crystal & symmetry & method & remark & energy of mixing from Ba8Mg and Sr8Mg in the I4/mmm structure [meV/atom] \\
\hline
Ba2Sr6Mg & Immm & OFR2 & doubtful: it includes the strain energy of another functional's geometry & 7.511 \\